As4 Cd1 Ge2 Zn1 (I-4), +0.8% uniaxial strain along [001] / optPBE-vdW / E_strained − E_unstrained 0.247 meV atom⁻¹ / uniaxial tensile stress (negative in compression) 0.398 GPa
ordered Ge0.125Si0.875 (R-3m), +2.4% biaxial strain in the (0001) plane, other dimensions held / SevenNet-l3i5 (machine-learned potential) / E_strained − E_unstrained 11.38 meV atom⁻¹ / average in-plane stress (tensile positive) 3.087 GPa
Mo1 Ru2 Si3 Zr3 (Amm2), -1.5% uniaxial strain along [001], other dimensions held / DFT (r2SCAN) / E_strained − E_unstrained 4.315 meV atom⁻¹ / uniaxial tensile stress (negative in compression) -5.594 GPa
B1 Ga3 In1 P5 (R3m), -2.25% biaxial strain in the (11-20) plane / hybrid DFT (HSE06) / E_strained − E_unstrained 13.16 meV atom⁻¹
Li7NbO6 (R3), +2% biaxial strain in the (11-20) plane, other dimensions held / MACE-MPA-0 (machine-learned potential) / E_strained − E_unstrained 5.294 meV atom⁻¹ / average in-plane stress (tensile positive) 4.178 GPa
O1 Si1 Sr3 (Imma), +1% biaxial strain in the (100) plane, other dimensions held / PET-OMat-S+D3(BJ) (machine-learned potential) / E_strained − E_unstrained 2.009 meV atom⁻¹ / average in-plane stress (tensile positive) 1.224 GPa
C12H12Br4CuN2 (P-1), +1.6% biaxial strain in the (100) plane / rVV10 / E_strained − E_unstrained 0.409 meV atom⁻¹ / average in-plane stress (tensile positive) 0.323 GPa
Cs1 Hg1 N3 O6 (R3), -1.5% biaxial strain in the (0001) plane / PET-OMat-S (machine-learned potential) / E_strained − E_unstrained 0.735 meV atom⁻¹ / average in-plane stress (tensile positive) -0.512 GPa
TaNiGa (P-62m), +1% biaxial strain in the (0001) plane / PET-OMat-S (machine-learned potential) / E_strained − E_unstrained 1.125 meV atom⁻¹ / average in-plane stress (tensile positive) 1.097 GPa
Ruddlesden-Popper dibarium stannate (I4/mmm), +1.5% shear strain between [110] and [001] / PET-MAD-S 1.6 (machine-learned potential) / E_strained − E_unstrained 0.555 meV atom⁻¹ / shear stress τ 0.736 GPa
Ag5SbS4 (C2/m), -2% uniaxial strain along [100] / DFT (r2SCAN) / E_strained − E_unstrained 1.846 meV atom⁻¹ / uniaxial tensile stress (negative in compression) -1.418 GPa
Fe5 Si1 (P-62m), -0.5% biaxial strain in the (0001) plane / BLYP (remark: doubtful) / E_strained − E_unstrained 0.430 meV atom⁻¹ / average in-plane stress (tensile positive) -1.512 GPa
SrMnSb2 (P4/nmm), +0.75% biaxial strain in the (001) plane / PET-OMat-S (machine-learned potential) / E_strained − E_unstrained 0.652 meV atom⁻¹ / average in-plane stress (tensile positive) 0.501 GPa
N2 Nb1 Ta3 Zr2 (P4mm), +0.8% biaxial strain in the (001) plane / PET-OMat-S (machine-learned potential) / E_strained − E_unstrained 1.642 meV atom⁻¹ / average in-plane stress (tensile positive) 2.092 GPa
Co1 Fe1 La2 O6 (R-3), -1.5% uniaxial strain along [0001] / PET-OMat-S+D3(BJ) (machine-learned potential) / E_strained − E_unstrained 1.924 meV atom⁻¹ / uniaxial tensile stress (negative in compression) -3.607 GPa
Ge1 S7 Sb4 (P-3m1), +1.5% biaxial strain in the (0001) plane / rev-vdW-DF2 / E_strained − E_unstrained 3.314 meV atom⁻¹ / average in-plane stress (tensile positive) 1.540 GPa
MgBeZn4S6 (Cm), -2% uniaxial strain along [100] / PET-OMat-S (machine-learned potential) / E_strained − E_unstrained 2.070 meV atom⁻¹ / uniaxial tensile stress (negative in compression) -1.683 GPa
Cr1 Ta2 (I4/mmm), +0.5% uniaxial strain along [110] / MACE-MPA-0 (machine-learned potential) / E_strained − E_unstrained 0.248 meV atom⁻¹ / uniaxial tensile stress (negative in compression) 0.994 GPa
BaPbSn2O6 (Pmm2), -4.5% biaxial strain in the (010) plane / DFT (PBEsol) / E_strained − E_unstrained 62.36 meV atom⁻¹ / average in-plane stress (tensile positive) -17.30 GPa
Ni4 Pt1 (I4/m), +1.6% biaxial strain in the (001) plane / DFT (PBEsol) / E_strained − E_unstrained 4.524 meV atom⁻¹ / average in-plane stress (tensile positive) 3.720 GPa
Cl4 Ga1 Hg1 (P-1), -2.4% uniaxial strain along [100] / DFT (LDA) / E_strained − E_unstrained 1.232 meV atom⁻¹ / uniaxial tensile stress (negative in compression) -0.688 GPa
Cu4 Ti3 (I4/mmm), -2.4% biaxial strain in the (001) plane / EAM (force field) (remark: doubtful: it relaxed to a cell whose proportions differ from the given one's by over 8%) / E_strained − E_unstrained 3.393 meV atom⁻¹ / average in-plane stress (tensile positive) -1.450 GPa
cadmoselite (cadmium(II) selenide), +2.25% shear strain between [0001] and [11-20] / MACE-MPA-0 (machine-learned potential) / E_strained − E_unstrained 0.538 meV atom⁻¹ / shear stress τ 0.253 GPa
Fe3 Ir1 (P4/mmm), +1.2% biaxial strain in the (001) plane / PET-OMat-S (machine-learned potential) / E_strained − E_unstrained 2.692 meV atom⁻¹ / average in-plane stress (tensile positive) 2.800 GPa